the (10-15)[1-210] symmetric tilt grain boundary in hcp Ru, pulled along its normal at 0 K with the lateral lattice held, 60-site bicrystal 2.7 Å across at its narrowest with boundaries 12 Å apart by DFT (PBEsol) (remark: not checked against measurements) → change of theoretical tensile strength versus perfect crystal, same pulling direction, smallest cell -32.7 %